Computed values

Compound  System  Functional  Smallest bond length d(Cu–Cu) [angstrom]  Cu-Cu bond length (max) [angstrom]  Cu–Br bond length to the adsorbate [angstrom]
bare Cu(111)  surface Cu atom (bonded to 9 Cu, and to Br of the adsorbate; level with the adsorbate-free surface's top heavy atom; one of 4 alike) beside intact adsorbed AlBr3, coverage 1.14 per nm²  r2SCAN+rVV10  2.49  2.56  2.86